Simulation summary

| crystal | system | functional | remark | E_t − E_V (0/-2, o-HfO₂) [eV] |
|---|---|---|---|---|
| O-vacancy defect near the HfO₂(100) (orthorhombic)/SiO₂ (amorphous) interface | 5.7 Å into the amorphous SiO2 from interface 1, at a site bonded to 2 Si | TASK | one site in one model; includes a wider rearrangement of the stack; not converged with the cell's size; the same calculation in HSE06 missed its lab check | 4.64 |